r2SCAN run on orthorhombic barium yttrium indium oxide (Ba2YInO5) (space group Cmc21, #36) finished: splitting of the top two valence bands = 0.00 eV
r2SCAN run on NaPb2GaO6 (space group R3) finished: splitting of the top two valence bands = 0.00 eV
r2SCAN run on AcH(CN2) (space group P21/m) finished: splitting of the top two valence bands = 0.00 eV
r²SCAN+rVV10 run on orthorhombic Na2MgI2Br2 (space group Cmmm, #65) finished: splitting of the top two valence bands = 0.00 eV
r²SCAN+rVV10 run on trigonal Y2In2SeS3 (space group P3m1, #156) finished: splitting of the top two valence bands = 1.13 eV
r²SCAN+rVV10 run on orthorhombic ordered Hg0.5Zn0.5Te (space group Pmn21, #31) finished: splitting of the top two valence bands = 0.13 eV
r²SCAN+rVV10 run on tetragonal cadmium arsenide (CdAs2) (space group I4122, #98) finished: splitting of the top two valence bands = 0.41 eV
r2SCAN run on Rb2KRhF6 (space group Fm-3m) finished: splitting of the top two valence bands = 0.00 eV
r²SCAN+rVV10 run on Bi2TeSeCl2 (space group P3m1) finished: splitting of the top two valence bands = 0.16 eV
r2SCAN run on triclinic NaTlS2O7 (space group P-1, #2) finished: splitting of the top two valence bands = 0.01 eV
r2SCAN run on CuAsF6 (space group P-31c) finished: splitting of the top two valence bands = 0.00 eV
r²SCAN+rVV10 run on monoclinic C4H5F2NO2 (space group P21/c, #14) finished: splitting of the top two valence bands = 0.00 eV
r²SCAN+rVV10 run on tetragonal CaMgGeCl6 (space group P42nm, #102) finished: splitting of the top two valence bands = 0.00 eV
r2SCAN run on monoclinic potassium zirconium oxide (K2Zr6O13) (space group C2/m, #12) finished: splitting of the top two valence bands = 0.00 eV
r²SCAN+rVV10 run on K3La3HfSe8 (space group R-3m) finished: splitting of the top two valence bands = 0.00 eV
r2SCAN run on MgInGaS4 (space group Imma) finished: splitting of the top two valence bands = 0.00 eV